Simulation summary

Al substituting for Si in atomic layer 1 of the interface between amorphous Ti₀.₃₃Si₀.₆₇ and Si (site 3, coordinated by 1 Ti and 3 Si, sample 4) was studied in HSE06 with spin–orbit coupling, where its segregation energy relative to the bulk equals -1.32 eV and its electron injection barrier shift equals 0.200 eV.
Within r2SCAN (VASP, relaxed, cells: 2, spin orbit: False), the Sb-for-Si substitution at plane 2, site 1 (4-fold coordinated by Si) in a-Pt₀.₅₀Si₀.₅₀-on-Si contact sample 4 is found to have a segregation energy relative to the bulk of -1.10 eV, an electron injection barrier shift of -0.380 eV and an added volume ΔV from the dopant of 8.61 Å^3.